Computed values

CS2 (carbon bisulfide) (space group Pnma), at 1.5 GPa; r2SCAN0; calculated bandgap 4.18 eV
SrP6 (space group Fddd), at 1 GPa; SOGGA; cell volume per atom 18.8 Å³ per atom
CaRhFeP2 (space group I-4m2); MACE-MPA-0 (machine-learned potential); modulus of rigidity (Hill average) 56.89 GPa; E_Hill 134.8 GPa; second-order elastic constant C11 210.1 GPa; second-order elastic constant C12 49.97 GPa; second-order elastic constant C13 38.62 GPa; second-order elastic constant C33 67.24 GPa
TiNiAl4 (space group F222); DFT (PBEsol); cell volume per atom 14.7 Å³ per atom